First-principles data

compound; space group; theory; result
1T-SiTe2; -; r2SCAN+rVV10; "mean atoms-in-molecules (AIM) charge on Si 0.74 e; mean atoms-in-molecules (AIM) charge on Te -0.37 e"
Rb4Ge3B6O17; No. 9; r²SCAN; "mean atoms-in-molecules (AIM) charge on Rb 0.90 e; mean atoms-in-molecules (AIM) charge on Ge 2.49 e; mean atoms-in-molecules (AIM) charge on B 2.42 e; mean atoms-in-molecules (AIM) charge on O -1.51 e"
TiNbRh2; P4/mmm; r²SCAN; "mean atoms-in-molecules (AIM) charge on Ti 1.48 e; mean atoms-in-molecules (AIM) charge on Nb 1.01 e; mean atoms-in-molecules (AIM) charge on Rh -1.25 e"
K2NiF4-type Ba2SnO4; -; r²SCAN; "mean atoms-in-molecules (AIM) charge on Ba 1.55 e; mean atoms-in-molecules (AIM) charge on Sn 2.52 e; mean atoms-in-molecules (AIM) charge on O -1.41 e"
Cs3AuSe2; No. 167; r2SCAN+rVV10; "mean atoms-in-molecules (AIM) charge on Cs 0.77 e; mean atoms-in-molecules (AIM) charge on Au -0.29 e; mean atoms-in-molecules (AIM) charge on Se -1.01 e"
C6H5ClIN; No. 19; r2SCAN+rVV10; "mean atoms-in-molecules (AIM) charge on C 0.05 e; mean atoms-in-molecules (AIM) charge on H 0.22 e; mean atoms-in-molecules (AIM) charge on N -1.25 e; mean atoms-in-molecules (AIM) charge on I 0.12 e; mean atoms-in-molecules (AIM) charge on Cl -0.28 e"
TiAt2Br; No. 38; r2SCAN+rVV10; "mean atoms-in-molecules (AIM) charge on Ti 1.50 e; mean atoms-in-molecules (AIM) charge on At -0.45 e; mean atoms-in-molecules (AIM) charge on Br -0.60 e"
Tm2O2Se; No. 164; r²SCAN; "mean atoms-in-molecules (AIM) charge on Tm 2.10 e; mean atoms-in-molecules (AIM) charge on O -1.43 e; mean atoms-in-molecules (AIM) charge on Se -1.35 e"
Tl2Sc2US6; C2/m; r2SCAN+rVV10; "mean atoms-in-molecules (AIM) charge on Tl 0.65 e; mean atoms-in-molecules (AIM) charge on Sc 1.87 e; mean atoms-in-molecules (AIM) charge on U 2.11 e; mean atoms-in-molecules (AIM) charge on S -1.19 e"
Na3YI6; No. 5; r2SCAN+rVV10; "mean atoms-in-molecules (AIM) charge on Na 0.86 e; mean atoms-in-molecules (AIM) charge on Y 1.99 e; mean atoms-in-molecules (AIM) charge on I -0.76 e"
V6Cr5Co; No. 71; r²SCAN; "mean atoms-in-molecules (AIM) charge on V 0.55 e; mean atoms-in-molecules (AIM) charge on Cr -0.40 e; mean atoms-in-molecules (AIM) charge on Co -1.26 e"
DyCo3Ga2; No. 191; r²SCAN; "mean atoms-in-molecules (AIM) charge on Dy 1.54 e; mean atoms-in-molecules (AIM) charge on Co -0.42 e; mean atoms-in-molecules (AIM) charge on Ga -0.14 e"
C10H18CaO5; No. 2; r2SCAN+rVV10; "mean atoms-in-molecules (AIM) charge on Ca 1.67 e; mean atoms-in-molecules (AIM) charge on H 0.07 e; mean atoms-in-molecules (AIM) charge on C 0.36 e; mean atoms-in-molecules (AIM) charge on O -1.30 e"
CaMg3Br8; No. 166; r2SCAN+rVV10; "mean atoms-in-molecules (AIM) charge on Ca 1.54 e; mean atoms-in-molecules (AIM) charge on Mg 1.71 e; mean atoms-in-molecules (AIM) charge on Br -0.84 e"
Zr2GaSb3; No. 115; r²SCAN; "mean atoms-in-molecules (AIM) charge on Zr 1.44 e; mean atoms-in-molecules (AIM) charge on Ga -0.33 e; mean atoms-in-molecules (AIM) charge on Sb -0.85 e"
MgIn2Sn; P4mm; r²SCAN; "mean atoms-in-molecules (AIM) charge on Mg 1.42 e; mean atoms-in-molecules (AIM) charge on In -0.30 e; mean atoms-in-molecules (AIM) charge on Sn -0.83 e"
LiH2SI; No. 51; r2SCAN+rVV10; "mean atoms-in-molecules (AIM) charge on Li 0.91 e; mean atoms-in-molecules (AIM) charge on H 0.06 e; mean atoms-in-molecules (AIM) charge on S -0.23 e; mean atoms-in-molecules (AIM) charge on I -0.79 e"
CsRb3Th2Te6; No. 12; r2SCAN+rVV10; "mean atoms-in-molecules (AIM) charge on Cs 0.72 e; mean atoms-in-molecules (AIM) charge on Rb 0.79 e; mean atoms-in-molecules (AIM) charge on Th 2.06 e; mean atoms-in-molecules (AIM) charge on Te -1.20 e"
Mn4CoNi3Ge4; No. 6; r²SCAN; "mean atoms-in-molecules (AIM) charge on Mn 0.78 e; mean atoms-in-molecules (AIM) charge on Co -0.22 e; mean atoms-in-molecules (AIM) charge on Ni -0.32 e; mean atoms-in-molecules (AIM) charge on Ge -0.48 e"
BaCuSn4; No. 63; r²SCAN; "mean atoms-in-molecules (AIM) charge on Ba 1.19 e; mean atoms-in-molecules (AIM) charge on Cu -0.30 e; mean atoms-in-molecules (AIM) charge on Sn -0.22 e"
Sr2Ni4SbAs3; P-4m2; r²SCAN; "mean atoms-in-molecules (AIM) charge on Sr 1.38 e; mean atoms-in-molecules (AIM) charge on Ni -0.15 e; mean atoms-in-molecules (AIM) charge on Sb -0.07 e; mean atoms-in-molecules (AIM) charge on As -0.70 e"
Zr4FeN2; No. 63; r²SCAN; "mean atoms-in-molecules (AIM) charge on Zr 1.46 e; mean atoms-in-molecules (AIM) charge on Fe -1.99 e; mean atoms-in-molecules (AIM) charge on N -1.93 e"
CeWO4Br; Pc; r2SCAN+U; "mean atoms-in-molecules (AIM) charge on Ce 2.22 e; mean atoms-in-molecules (AIM) charge on W 3.12 e; mean atoms-in-molecules (AIM) charge on O -1.16 e; mean atoms-in-molecules (AIM) charge on Br -0.71 e"
FePdTeO6; No. 5; r2SCAN+U; "mean atoms-in-molecules (AIM) charge on Fe 1.62 e; mean atoms-in-molecules (AIM) charge on Pd 1.51 e; mean atoms-in-molecules (AIM) charge on Te 3.37 e; mean atoms-in-molecules (AIM) charge on O -1.08 e"